Calculated properties

| crystal | symmetry | system | method | result |
|---|---|---|---|---|
| Co4YBaP4 (101) | No. 123 | 3.5 Å thick film | TASK | average DOS within approximately ±0.2 eV of the Fermi level 0.538 states/eV per atom; spin polarisation in the vicinity of the Fermi level -36.21 %; largest on-site spin moment 1.209 Bohr magnetons |
| RhMoZr6 (100) | No. 139 | 11.6 Å thick film | WC | average DOS within approximately ±0.2 eV of the Fermi level 1.156 states/eV per atom |
| InHf4MgN2 | No. 187 | - | r²SCAN | average DOS within approximately ±0.2 eV of the Fermi level 0.403 states/eV per atom |
| MgW4Ir5 | P4/mmm | (110) surface, 7.9 Å film | rev-vdW-DF2 | average DOS within approximately ±0.2 eV of the Fermi level 0.903 states/eV per atom |